DFT results

crystal	space group	method	result
Ni3Sn	P63/mmc	DFT-LDA	lowest optical-branch frequency at the BZ center (negative for an imaginary mode) 103.9 cm⁻¹
K3RbCl4	Cmmm	GGA-PBEsol	lowest optical-branch frequency at the BZ center (negative for an imaginary mode) 51.92 cm⁻¹; mean clamped-ion dielectric constant 2.386; directionally averaged long-wavelength refractive index 1.545